DFT results

[vdW-DF-cx] orthorhombic Ta2MoWIr6Co6 (space group #44) (remark: doubtful: it includes the strain energy of another functional's geometry): energy of mixing from TaWIr3Co3 and TaMoIr3Co3 in the Amm2 structure = -1.930 meV/atom